{"compound": "BaGaKO6Te", "space_group": "F-43m", "method": "NEVPT2", "energy of Cr³⁺'s ⁴T2 band [eV]": 1.57, "energy of Cr³⁺'s ⁴T1(F) band [eV]": 2.48}